Simulation summary

HSE06 predicts that V_O + H near the interface of a-HfO2 on a-InGa3Zn2O8 (within non-crystalline InGa3Zn2O8, 2.5 Å from interface no. 1) (remark: one site in one model; shallow levels aren't counted; the passivant doesn't stay bonded at the defect; includes a wider rearrangement of the stack) has a thermodynamically stable charge state for all Fermi levels in the gap of amorphous InGa3Zn2O8 of 3 e.